Calculated properties

With a mean-field microkinetic model on r2SCAN+rVV10//rev-vdW-DF2 (worse than guessing on published processes), we obtain for the Rh(CH₂CHCH₂)₃/NH₃ thermal ALD process for Rh on Rh(211) (doses: 10 Pa for 2 s then 100 Pa for 10 s, with 5 s purges) (remark: this model missed its lab check; every site acts as a step edge in the model; the precursor already loosens a ligand as it lands; the model has no sink for the precursor's carbon, so any that stays limits growth; the slab's lower magnetic state isn't used; no growth of Rh, with solid C favoured; that may be false, as this functional puts deposition too far uphill) a net Rh growth per cycle (100 °C) of 0.00 atoms/nm².
Calculations on thermally driven atomic layer deposition of RhSi on RhSi(011) (MnP prototype, b < a < c, Si termination) with the Rh(CH₂CHCH₂)₃ half-cycle followed by the SiH₂I₂ half-cycle (doses: 10 Pa for 2 s then 100 Pa for 10 s, with 5 s purges) with a mean-field microkinetic model on RPBE//rev-vdW-DF2 (worse than guessing on published processes) (remark: this model missed its lab check; growth from the precursor alone may be false; the precursor already loosens a ligand as it lands; the model has no sink for the precursor's carbon, so any that stays limits growth; unlimited, CVD-like growth from an endless supply of gas, with solid C favoured) yield a net Rh growth per cycle (400 °C) of 0.54 atoms/nm² and a net Si growth per cycle (400 °C) of 0.54 atoms/nm².